1. Hg4SnSe4Te (space group R3m), on the lattice of Cd4SnSe4Te: DFT (PBEsol) (remark: doubtful) mean density of states in a window of roughly ±0.2 eV centred on EF 0.244 states/eV per atom
2. HfTaMoC3 (space group C2/c): DFT (PBE) mean density of states in a window of roughly ±0.4 eV centred on EF 0.397 states/eV per atom, ΔE vs. Imm2 order 0.585 meV per atom
3. cubic HAlO₂ (space group Pa-3, cubic): SCAN computed bandgap 6.5 eV
4. tetragonal Sr₂HfZrO₆ (space group I4/m, tetragonal): DFT (PBE) volume per atom 14 Å³/atom
5. orthorhombic Si₂GeO₆ (space group C222, orthorhombic), biaxial ε∥ = +0.75%, (001) plane: vdW-DF2 computed bandgap 4.6 eV
6. monoclinic MgZnCl₄ (space group P2/m, monoclinic), with the lattice vectors of CdZnCl₄: PBE+D3(BJ) computed bandgap 4.0 eV
7. orthorhombic In₄PAs₂Sb (space group Pmm2, orthorhombic), biaxial ε∥ = +2.4%, (001) plane: DFT (PBEsol) longest center-to-vertex distance in the In coordination polyhedron 2.825 Å, εzz (z normal to the (001) plane) -2.814 %
8. InBN2 (space group R3m): MACE-MPA-0 (machine-learned potential) lowest q = 0 optical phonon frequency ν_opt (minus sign if imaginary) 180.2 1/cm